Rh-Au-Ga compound Rh₂AuGa (space group No. 123) / DFT-r2SCAN / color coordinate L*: 80 / CIELAB a* (+ red, − green): -1 / b* value: -1 / C*ab: 1
Sr3CaPt (space group C2/c) / r2SCAN+rVV10 / density of electronic states at εF: 0.55 per eV per atom
AgGaSiS₄ (space group No. 82) / DFT-r2SCAN / mh* (ab plane): 2.2 m_0 / c-axis hole mass mh,c: 2.8 m_0
strontium indium germanide Sr₂In₇Ge (space group No. 115) / DFT-r2SCAN / E_form: -0.36 eV/atom